DFT results

compound  symmetry  system  functional  remark  result
diffusion of the interstitial H in bulk RuAl  -  -  r2SCAN  this method missed its lab check  E$_m$ 0.19 eV
reaction Ir(C2H4)2(Cp)* + O* → Ir(cyclo[CCHCHCHCH])(C2H4)2* + OH* on Ir(211) precovered with 7.7 O per nm²  -  1.82 nm² surface supercell  harmonic transition-state theory on r2SCAN+rVV10//rev-vdW-DF2  the same calculation in rev-vdW-DF2 missed its lab check on clean surfaces' barriers; the barrier may be too high, as the path starts above the reactants' lowest state; may be too fast, as any rise to the separated fragments isn't counted  log10 k$_{fwd}$ (s⁻¹ per site, unit coverages) at 200 °C 2.2; log10 k$_{fwd}$ (s⁻¹ per site, unit coverages) at 300 °C 4.1; log10 k$_{fwd}$ (s⁻¹ per site, unit coverages) at 400 °C 5.4
surface Al(CH$_3$)$_2$Cl splitting into Al(CH$_3$)Cl and CH$_3$, all adsorbed, on Al/Ni-terminated NiAl(110) precovered with 8.5 CO per nm²  -  0.94 nm² surface supercell  r2SCAN+rVV10//rev-vdW-DF2  the same calculation in rev-vdW-DF2 missed its lab check on clean surfaces' barriers; the barrier may be too high, as the path starts above the reactants' lowest state; any barrier to entering the layer is left out  apparent activation energy relative to the gas-phase reactant 0.12 eV
amorphous Ga-Zn oxide (Ga:Zn = 1:5)  -  Ga atom (neighbours O at 1.82, 1.82, 1.83 and 1.93 Å; nearest metal Zn at 3.04 Å; 2.48 Å from the defect) at interstitial H (charge +1; as a hydroxyl; nearest metals Ga at 2.5 Å, Zn at 2.6 Å, Zn at 2.9 Å, Zn at 2.9 Å and Zn at 3.0 Å)  r2SCAN ΔSCF  not checked against measurements; a learned potential made the glass; without the cell's charged background, about 0.2 eV higher per unit of positive charge  Ga 2p core-level shift (CLS) from the mean Ga binding energy in the pristine film 0.66 eV
In adatom at a close-packed W(110) step  -  -  PBEsol  the same calculation in r2SCAN+rVV10 missed its lab check on barriers  activation energy for adatom hopping on the upper terrace 0.265 eV; diffusion barrier for hopping along the lower step edge 0.277 eV; activation energy for hopping down over the step edge, starting at the upper edge 0.510 eV; additional step-edge barrier for hopping down, taken as descent saddle energy minus terrace saddle energy 0.303 eV
amorphous Ga-Zn oxide (Ga:Zn = 1:2)  -  O atom (bonded to 4 Zn; 3.17 Å from the defect) at an O vacancy (charge +2; the missing O was bonded to 1 Ga and 3 Zn; nearest metals Zn at 2.1 Å, Zn at 2.3 Å, Zn at 2.5 Å, Ga at 3.1 Å and Zn at 3.3 Å)  r2SCAN  such values missed their lab check; a learned potential made the glass; includes a lasting rearrangement of the glass  NQCC C_Q for ¹⁷O 1.23 MHz; EFG asymmetry parameter η 0.84
rhombohedral InGaZnO$_4$ (R3m) with Lu substituting for 11.1% of the Zn (1.4×10²¹ dopants per cm³)  -  non-SOC calculation, crystal with distinct Ga and Zn layers, ordered array of charge-neutral dopants, undoped lattice constants from r2SCAN  LAK on r2SCAN geometries  the same calculation in HSE06 missed its lab check  c-axis optical effective mass of the undoped host at the same electron density in the rigid-band approximation 0.518 m_0; Drude effective mass transverse to the c axis of the dopant-free host with the same number of electrons in rigid bands 0.444 m_0
TiSi  Pnma  V on Si's site  RPBE on r2SCAN geometries  -  magnetic moment on the V atom 0 Bohr magnetons
hydroxylated (101) face of α-cristobalite (SiO$_2$) bearing 4.9 Q³ silanols per nm²  -  etch step (*O)SnF3 + H2O(g) → *OH + SnF3(OH)(g) (H2O breaking the last Sn-O back bond; once the site has reacted with 2 HF; Sn in place of the reacting Si atom; the site also has a dative bond to *OH), 1.63 nm² supercell  transition-state theory on RPBE//r2SCAN+rVV10  r2SCAN+rVV10 missed its lab check on barriers; a higher saddle may lie on the way; other bonds change too; the products lie above the transition state; the saddle may be that of another motion; this method's largest rise lies between other states  log10 of the reaction rate per free site in s⁻¹ from the gas phase at 1 Torr and 250 °C 3.2; log10 of the reaction rate per free site in s⁻¹ from the gas phase at 1 Torr and 600 °C 3.0; decadic logarithm of the barrier-crossing rate constant in s⁻¹ from the adsorbed state at 25 °C 6.1; decadic logarithm of the barrier-crossing rate constant in s⁻¹ from the adsorbed state at 250 °C 9.6; decadic logarithm of the barrier-crossing rate constant in s⁻¹ from the adsorbed state at 600 °C 11.4
conversion of adsorbed N$_2$O to adsorbed NO plus adsorbed nitrogen on Ru(0001) covered beforehand by 0.6 p-cymene per nm²  -  1.59 nm² cell, cymene: p-cymene  rev-vdW-DF2  this method missed its lab check on clean surfaces' barriers; any barrier to entering the layer is left out  apparent activation energy relative to the gas-phase reactant -1.24 eV
amorphous InGaZnO_x (In/Ga/Zn molar ratio 4/1/1)  -  O atom (neighbours In at 2.08 Å (which has 6 O), In at 2.08 Å (6 O), In at 2.13 Å (5 O)), undefected host, quenched structure no. 5, broadening width 1 eV, energies corrected to reproduce the experimental peak in ZnO  r2SCAN with a full core hole  such values missed their lab check; a learned potential made the glass  onset energy of the oxygen K-edge NEXAFS spectrum at the 0.25 Mb level 531.48 eV; normalized first moment of the O K-edge XAS spectrum over 528–548 eV 537.88 eV; energy position of peak 1 of 2 in the O K-edge X-ray absorption near-edge structure 533.2 eV; energy of the 2nd of 2 peaks in the O K-edge XANES 538.5 eV
Pd$_2$Al$_3$ intermetallic  P$\bar{3}$m1  freestanding 1.17 nm thick membrane with (10$\bar{1}$0) surface orientation, made, 10 atomic planes thick, aluminum outermost on each side  PBEsol on rescaled r2SCAN geometries  not checked against measurements  per-atom excess energy E$_{exc}$ vs. bulk (0 K, extra atoms vs. Al metal) 0.252 eV atom⁻¹; surface energy per nominal area at 0 K (excess atoms referenced to Al metal) 1.49 J m-2
nitrogen substituting for oxygen near the interface of amorphous Al$_2$O$_3$ on amorphous InGa$_3$Zn$_2$O$_8$  -  5.2 Å deep in the a-Al$_2$O$_3$ layer measured from interface 1, bonded to 4 Al  HSE06  one site in one model; this method missed its lab check; includes rebonding  optical (vertical) transition level ε$_{opt}$(-1→0) with respect to the valence band maximum of amorphous InGa$_3$Zn$_2$O$_8$ 0.29 eV; relaxation energy after the vertical transition from charge -1 to 0 1.95 eV; ΔQ between the relaxed geometries of charge states 0 and -1 11.7 amu^½ Å
amorphous InGaZnO_x (In/Ga/Zn molar ratio 3/1/1)  -  O atom (bonded to 3 In and 1 Ga; 2.77 Å from the defect) at an O vacancy with one H 3.6 Å away (charge -1; as H on metal; the missing O was bonded to 2 In and 1 Zn; the metals nearest to the vacant site are In at 1.6 Å, In at 2.1 Å, In at 2.2 Å, Zn at 2.6 Å and Zn at 3.1 Å)  LAK on r2SCAN geometries  such values missed their lab check; a learned potential made the glass; it may ionize in a larger cell; metals trap two of the electrons, and in HSE06 such forms are almost never as stable as charge +1  NQCC C_Q for ¹⁷O -1.89 MHz
amorphous In-Ga mixed oxide with a molar In-to-Ga ratio of 1:1  -  Ga atom (bonded to 4 O; 3.45 Å from the defect) at an O vacancy (charge +2; the missing O was bonded to 1 In and 2 Ga; nearest metals In at 2.4 Å, Ga at 2.9 Å, In at 3.3 Å, Ga at 3.4 Å and Ga at 3.5 Å)  r2SCAN  such values missed their lab check; a learned potential made the glass; includes a lasting rearrangement of the glass  ⁷¹Ga NMR quadrupolar coupling parameter C_Q 11.1 MHz; EFG asymmetry parameter η 0.06
polar Pca2₁ phase of Hf$_{0.5}$Zr$_{0.5}$O$_2$ with 12.5 cat.% Ti  -  (111)-oriented film at 0% epitaxial strain, biaxial, one Hf$_{14}$Zr$_{14}$Ti$_4$O$_{64}$ special quasirandom structure, uniform switching through the Pbcm phase, oxygen ions passing through the cation planes  r2SCAN+rVV10  not checked against measurements  transition-state energy for polarization switching, relative to the initial polar state 121.3 meV per formula unit; end-point energy difference of the switching path (final minus initial) at fixed dopant arrangement 0.9 meV per formula unit; half of the polarisation reversal 2P_s along the c-axis 69.8 μC/cm²; out-of-plane spontaneous polarisation 40.7 μC/cm²